Formula  System  Functional  Remark  Result
bare Si(100), with buckled dimers (p(2×2))  F atom (bonded to Si of the surface; one of 2 alike) of reacted octafluorocyclobutane (split into C4F6 (with no bond to the surface) and 2 × F (on Si)), coverage 0.85 per nm²  PBEsol ΔSCF on r2SCAN+rVV10 geometries  its lab check passed, but had no case like this; other products may be lower  core-level F 1s binding energy (from the vacuum level of the adsorbate-free surface, calibrated to one measured line) 690.37 eV
bare Pnma-NiSi(010) (shortest cell edge along b)  F atom (in CH2F; bonded to C) of reacted CH2F2 (split into CH2F (on Si) and F (on Si)), coverage 0.89 per nm²  RPBE ΔSCF on r2SCAN+rVV10 geometries  its lab check passed, but had no case like this; the thin slab distorts; the surface is metastable, as it has a lower form; other products may be lower  core-level F 1s binding energy (from the Fermi level, calibrated to one measured line) 685.44 eV
bare Ir(111)  F atom (in F4W; bonded to W; one of 4 alike) of the adsorbed product of the step WF5* → WF4* + F* (earlier: WF6 dissociates at its bond to F), coverage 0.98 per nm²  r2SCAN ΔSCF on r2SCAN+rVV10 geometries  its lab check passed, but had no case like this; the product may have lower forms  core-level F 1s binding energy (from the Fermi level, calibrated to one measured line) 684.19 eV
Al2O3 (amorphous, 7.2 surface F per nm²)  surface F atom (bonded to Al, and to Al of the adsorbate; 0.4 Å above the adsorbate-free surface's top heavy atom) beside intact adsorbed AlMe3, coverage 0.90 per nm²  PBEsol ΔSCF on r2SCAN+rVV10 geometries  its lab check passed, but had no case like this; one small patch, and a learned potential made the glass; the surface is metastable, as it has a lower form; partly dissociated, with a bond stretched by over 18%; at best metastable, as a reacted form is lower; a bond of the surface opens  core-level F 1s binding energy (from the vacuum level of the adsorbate-free surface, calibrated to one measured line) 693.64 eV
bare W(110)  F atom (bonded to 2 W of the surface) of reacted NF3 (split into N (on W) and 3 × F (on W)), coverage 0.88 per nm²  r2SCAN ΔSCF on r2SCAN+rVV10 geometries  its lab check passed, but had no case like this; other products may be lower  core-level F 1s binding energy (from the Fermi level, calibrated to one measured line) 684.29 eV
hydroxylated monoclinic ZrO2(-111), with 4.5 bridging OH per nm²  F atom (in ClF; bonded to Cl) of reacted ClF3 (split into ClF (on O) and 2 × F (on Zr)), coverage 0.75 per nm²  HSE06 ΔSCF on r2SCAN+rVV10 geometries  its lab check passed, but had no case like this; other products may be lower  core-level F 1s binding energy (from the vacuum level of the adsorbate-free surface, calibrated to one measured line) 687.94 eV
monoclinic HfO2 (-111) surface after fluorination (18.3 × 10¹⁴ F atoms/cm²)  surface F atom (bonded to 2 Hf; 0.2 Å below the adsorbate-free surface's top heavy atom; one of 3 alike) beside intact adsorbed SiMe2(NMe2)2, coverage 0.76 per nm²  r2SCAN ΔSCF on r2SCAN+rVV10 geometries  its lab check passed, but had no case like this; the surface is metastable, as it has a lower form; a bond of the surface opens  core-level F 1s binding energy (from the vacuum level of the adsorbate-free surface, calibrated to one measured line) 692.84 eV
bare NiAl(110) surface  F atom (bonded to C; one of 2 alike) of intact adsorbed CF2, coverage 1.08 per nm²  r2SCAN ΔSCF on r2SCAN+rVV10 geometries  its lab check passed, but had no case like this; at best metastable, as a reacted form is lower  core-level F 1s binding energy (from the Fermi level, calibrated to one measured line) 686.80 eV
Ru(0001) surface with a monolayer of hydrogen adsorbed at fcc hollow sites  F atom (in HF, which has no bond to the surface; bonded to H) of reacted XeF2 (split into Xe (with no bond to the surface), F (on Ru) and HF (with H from the slab, with no bond to the surface)), coverage 0.99 per nm²  r2SCAN ΔSCF on r2SCAN+rVV10 geometries  its lab check passed, but had no case like this; other products may be lower  core-level F 1s binding energy (from the Fermi level, calibrated to one measured line) 685.75 eV
uncovered (111) face of copper  F atom (bonded to I, and to Cu of the surface; F-I 2.01 Å, F-surface Cu 2.27 Å; one of 2 alike) of intact adsorbed IF5, coverage 1.14 per nm²  r2SCAN ΔSCF on r2SCAN+rVV10 geometries  its lab check passed, but had no case like this; partly dissociated, with a bond stretched by over 18%  core-level F 1s binding energy (from the Fermi level, calibrated to one measured line) 683.70 eV
bare, unpassivated amorphous InGaZnO4  F atom (in a molecule with no bond to the surface; bonded to H; donating an H bond to O) of intact adsorbed HF, coverage 0.86 per nm²  PBEsol ΔSCF on r2SCAN+rVV10 geometries  its lab check passed, but had no case like this; one small patch, and a learned potential made the glass; at best metastable, as a reacted form is lower  core-level F 1s binding energy (from the vacuum level of the adsorbate-free surface, calibrated to one measured line) 690.63 eV
clean (001) face of TiSi2 in the C54 structure  F atom (bonded to Ti of the surface; one of 2 alike) of reacted F2 (split into 2 × F (on Ti)), coverage 0.64 per nm²  PBEsol ΔSCF on r2SCAN+rVV10 geometries  its lab check passed, but had no case like this; the thin slab distorts; the surface is metastable, as it has a lower form; other products may be lower  core-level F 1s binding energy (from the Fermi level, calibrated to one measured line) 683.84 eV